A 2D slab of WSSe was studied in HSE06@PBE, where its calculated band gap equals 2.37 eV.
orthorhombic NiPdGe2 [Pmn21] (2/2 superlattice) was studied in GGA-PBE, where its density of states within about 0.4 eV of the Fermi level equals 0.334 states/eV per atom.
tetragonal Mn6Hg2CN [P4/mmm] was studied in MACE-MPA-0 (machine-learned potential), where its formation energy equals -0.02 eV/atom.
orthorhombic AlW2 [Fmmm] was studied in EAM (force field) (remark: doubtful: it relaxed to a cell whose proportions differ from the given one's by over 8%), where its bulk modulus equals 149 GPa.
Within GGA-PBEsol, trigonal YAl2N3 [P-3m1] is found to have a volume of 10.3 Å³/atom.
Within r²SCAN+rVV10, tetragonal Mn2FeCoPt2Ni2 [P4mm] (1/1 superlattice) is found to have a net magnetic moment of 1.82 μB/atom.
orthorhombic TaInSeS [Pmm2] (3/3 superlattice) was studied in GGA-PBEsol, where its mean distance from Se to its 3 nearest neighbours equals 2.568 Å.
A 2D slab of molybdenum disulfide (MoS2) (2L, θ = 180°, S atop S) was studied in PBE+D3(BJ), where its binding energy of the two layers equals 0.340 J/m².
A 2D slab of germanium selenide (GeSe) (2L, θ = 180°, Ge atop Ge) was studied in rev-vdW-DF2, where its lattice constant a equals 3.661 Å, its mean distance to the nearest neighbour equals 2.555 Å, its height between the outermost atoms equals 5.905 Å and its spacing of the two layers' centres equals 4.470 Å.
α-ThSi2-type LaSi2 [I41/amd] was studied in GGA-PBE, where its volume equals 21.7 Å³/atom.
A 2D slab of Pt3Se4Te2 (bilayer, one layer rotated by 180°, Se directly above Te) was studied in PBE+D3(BJ), where its binding energy of the two layers equals 0.672 J/m².
Within DFT-LDA, a 2D slab of WSeTe (bilayer, one layer rotated by 180°, Se directly above Te) (remark: doubtful) is found to have an electron affinity of 3.42 eV.
RbKCl2 [P4/mmm] (1 + 1 superlattice) was studied in RPBE, where its bulk modulus equals 15 GPa. In experiments on K0.5Rb0.5Cl (alloy, rock salt, Fm-3m), the bulk modulus is 16.9 GPa (300 K, adiabatic, from single-crystal constants, resonance).
Within GGA-PBE, orthorhombic ordered Nb0.5Ta0.5Si2 [F222] is found to have a formation energy of -0.49 eV/atom.
Within DFT-LDA, a 2D slab of PbHgTe2 (2L, θ = 180°, Te atop Te) is found to have a calculated smallest direct gap of 0.372 eV.
Within r²SCAN, NiSi2 [Fm-3m] (remark: doubtful: it includes the strain energy of another functional's geometry) is found to have a formation energy of -0.34 eV/atom. In experiments on it, the formation enthalpy is -20.7 kcal/mol (CaF2 type).